crystal; space group; case; theory; remark; result
hydrogenation of iPr-amd by NH3 to HiPr-amd and NH2 on copper (111) (all species adsorbed); -; HiPr-amd: N,N'-diisopropylacetamidine, iPr-amd: N,N'-diisopropylacetamidinate; harmonic transition-state theory on optB88-vdW//rev-vdW-DF2; the same calculation in rev-vdW-DF2 missed its lab check on barriers; "log10 of the forward rate constant in s⁻¹ (200 °C, per site at unit coverages) 4.2; log10 of the forward rate constant in s⁻¹ (300 °C, per site at unit coverages) 5.4; log10 of the forward rate constant in s⁻¹ (400 °C, per site at unit coverages) 6.3; log10 of the backward rate constant in s⁻¹ (300 °C, per site at unit coverages) 9.1"
amorphous Al2O3 with 7.2 OH per nm²; -; "reaction [CHO2]* + MoCl5 → Cl* + [CHO2]MoCl4* at a full inhibitor layer of HCOOH (bound by HCOOH + OH* → CHO2* + H2O; 4.5 per nm²), less one molecule per cell,, 1.11 nm² cell, gas at 10 Pa"; transition-state theory on optB88-vdW//r2SCAN+rVV10; "not checked against measurements; one patch of a glass that a learned potential made; other bonds change too; the product can fall back, so it assumes a further step that takes 1 s; the slab has a lower form; with estimated vibrations"; "log10 of the net rate per site in s⁻¹, ignoring competing reactions (250 °C) -12.3; log10 of the net rate per site in s⁻¹, ignoring competing reactions (400 °C) -11.3; log10 of the net rate per site in s⁻¹, ignoring competing reactions (550 °C) -11.7"
the gas-phase dissociation GeH2(py)⁺ → GeH2 + pyridine⁺; -; py: pyridine; ωB97M-V//ωB97X-D3(BJ); not checked against measurements; dissociation energy at 0 K 3.34 eV
Al1 Ru1; Pm-3m, No. 221; stretched along [100] with all other stress components relaxed to a constant 4 GPa hydrostatic pressure, stress and strain in excess of their hydrostatic values; r²SCAN; not checked against measurements; "ideal tensile strength (first peak of the true stress) 27.9 GPa; engineering tensile strain at the peak stress 16.4 %"
RhAl; Pm-3m; free-standing 0.63 nm thick (110) film, 3 atomic layers, with 8 N atoms/nm² adsorbed in an ordered layer on the top face; PBEsol on rescaled r2SCAN geometries; this method missed its lab check on elements' work functions; work function (mean of the top and bottom faces) 5.44 eV
C1 W1; P-6m2, No. 187; isolated 1.26 nm thick (10-10) slab, C-terminated upper face, dissimilar lower face, 10 atomic layers, I ∥ [0001] at 300 K; r²SCAN; "not checked against measurements; magnetic here, unlike the bulk, perhaps spuriously; functionals differ widely on its moments; another spin state competes"; "ballistic conductance per width 9.07 G₀/nm; ballistic conductance per cross-sectional area 0.557 ×10¹⁵ S/m²; ratio to the bulk's ballistic conductance per area 2.51; ratio to the bulk's conductivity (at the same constant relaxation time) 2.05; share of the ballistic conductance in the majority spin channel 48 %"
amorphous HfO2 with 6.7 OH per nm²; -; "reaction [C2H5S]* + HfCl4 → Cl* + [C2H5S]HfCl3 at a full inhibitor layer of ethanethiol (bound by EtSH + OH* → C2H5S* + H2O; 3.3 per nm²), less one molecule per cell,, 1.19 nm² cell, gas at 10 Pa"; transition-state theory on HSE06-D3(BJ)//r2SCAN+rVV10; "not checked against measurements; in the adsorbed product the ligand only bridges to the surface; one patch of a glass that a learned potential made; with estimated vibrations"; "Arrhenius activation energy of desorption of the gaseous product (250 °C) 1.85 eV; log10 of the rate constant of desorption of the gaseous product in s⁻¹ (250 °C) 2.2"
reaction Si2H6* → 2 SiH3* on Si-terminated CoSi2(111) precovered with 16.1 Si per nm²; -; lateral cell area: 1.12 nm²; harmonic transition-state theory on optB88-vdW//rev-vdW-DF2; the same calculation in rev-vdW-DF2 missed its lab check on clean surfaces' barriers; "log10 of the forward rate constant in s⁻¹ (200 °C) 0.4; log10 of the forward rate constant in s⁻¹ (300 °C) 2.4; log10 of the forward rate constant in s⁻¹ (400 °C) 3.8; log10 of the backward rate constant in s⁻¹ (300 °C, per site at unit coverages) -8.0; log10 of the reaction probability per collision from the gas (300 °C) -9.3"